Simulation summary

| formula | case | functional | remark | result |
|---|---|---|---|---|
| the reaction TiCl4* → TiCl3* + Cl* on Al-terminated γ-TiAl(110) precovered with 8.8 H per nm² | 1.37 nm² cell | rev-vdW-DF2 | - | Ti-Cl distance in the transition state (breaking bond) 3.44 Å; magnitude of the transition state's imaginary frequency (rigid slab) 59 cm-1; net Bader charge on the adsorbate in the transition state -1.87 e; zero-point correction to the forward barrier -0.02 eV |
| Ti(CH3)Cl* → Ti(CH3)* + Cl* over Al-terminated Al3Ti(110) in the presence of 5.7 Al(CH3) per nm² | 1.4 nm² cell | rev-vdW-DF2 | the layer has a lower arrangement that the search missed; the barrier may be too high, as the path starts above the reactants' lowest state; the layer rearranges into a higher form than its reference, and a lower one may exist; the search may have missed a lower arrangement of the layer | Ti-Cl distance in the transition state (breaking bond) 3.84 Å; magnitude of the transition state's imaginary frequency (rigid slab) 19 cm-1; zero-point correction to the forward barrier -0.02 eV |